{"compound": "Sc6TeSe12", "space_group": "R-3, no. 148", "method": "LAK", "density of states within about 0.4 eV of the Fermi level [states/eV per atom]": 0.134}
{"compound": "MgTi2O4 (magnesium titanium oxide)", "space_group": "Fd-3m, no. 227", "system": "under uniaxial strain of -1% in the [001] direction", "method": "r2SCAN-L", "density of states within about 0.4 eV of the Fermi level [states/eV per atom]": 0.620, "energy relative to the unstrained cell [meV/atom]": 0.488, "uniaxial stress, positive in tension [GPa]": -1.375}
{"compound": "CoF3 (cobalt fluoride)", "space_group": "R-3c, no. 167", "method": "TM", "density of states within about 0.4 eV of the Fermi level [states/eV per atom]": 0.949, "spin polarisation near the Fermi level [%]": -62.92, "largest spin moment on one atom [μB]": 2.917, "lab value": "ordered moment = 4.4 μB (for Co, 4.2 K)"}
{"compound": "intermetallic Fe4CoNi", "space_group": "P2/m, no. 10", "method": "PBEsol", "density of states within about 0.4 eV of the Fermi level [states/eV per atom]": 0.997, "spin polarisation near the Fermi level [%]": -52.45, "highest zone-centre vibration of the computed cell [cm⁻¹]": 314.0, "largest spin moment on one atom [μB]": 2.619}
{"compound": "intermetallic SrPdAu4", "space_group": "Amm2, no. 38", "method": "BEEF-vdW", "density of states within about 0.4 eV of the Fermi level [states/eV per atom]": 0.300}
{"compound": "intermetallic Sr5CaAg4In2", "space_group": "C2/m, no. 12", "method": "r2SCAN+SOC", "density of states within about 0.4 eV of the Fermi level [states/eV per atom]": 0.580}
{"compound": "BaGa3Si (barium gallium silicide)", "space_group": "I4mm, no. 107", "method": "MS2", "density of states within about 0.4 eV of the Fermi level [states/eV per atom]": 0.263}
{"compound": "Eu2PdPtGe6 (europium palladium platinum germanide)", "space_group": "Amm2, no. 38", "method": "HSE06", "density of states within about 0.4 eV of the Fermi level [states/eV per atom]": 0.289, "spin polarisation near the Fermi level [%]": 2.00, "largest spin moment on one atom [μB]": 6.957}
{"compound": "L12 CrNi3", "method": "rev-vdW-DF2", "density of states within about 0.4 eV of the Fermi level [states/eV per atom]": 1.272, "spin polarisation near the Fermi level [%]": 64.25, "largest spin moment on one atom [μB]": 2.146}
{"compound": "Ta5NbN6 (tantalum niobium nitride)", "space_group": "Imm2, no. 44", "method": "LDA", "density of states within about 0.4 eV of the Fermi level [states/eV per atom]": 0.134}
{"compound": "intermetallic V2Ir3Al", "space_group": "P4/mmm, no. 123", "method": "PBEsol", "density of states within about 0.4 eV of the Fermi level [states/eV per atom]": 0.768}
{"compound": "intermetallic Ba4Zn3CdSn4", "space_group": "Imm2, no. 44", "method": "SOGGA", "density of states within about 0.4 eV of the Fermi level [states/eV per atom]": 0.406}
{"compound": "NbPt3S8 (niobium platinum sulfide)", "space_group": "P-3m1, no. 164", "method": "HISS+SOC", "remark": "doubtful: the cells may be in different spin or electronic states, so their differences needn't come from the stated change", "density of states within about 0.4 eV of the Fermi level [states/eV per atom]": 0.217}
{"compound": "Zr6CB5", "space_group": "P4/mmm, no. 123", "method": "HSE06", "density of states within about 0.4 eV of the Fermi level [states/eV per atom]": 0.453}
{"compound": "V10AgAu", "space_group": "C2/m", "method": "PBEsol", "density of states within about 0.4 eV of the Fermi level [states/eV per atom]": 1.196, "shear modulus (Hill average) [GPa]": 65.58, "Young's modulus (Hill average) [GPa]": 176.9, "Poisson's ratio (Hill average)": 0.349, "longitudinal speed of sound in a polycrystal [km/s]": 5.841, "transverse speed of sound in a polycrystal [km/s]": 2.812}
{"compound": "Pt4Pd6LiAu", "space_group": "I4/mmm", "method": "PBEsol", "density of states within about 0.4 eV of the Fermi level [states/eV per atom]": 1.281}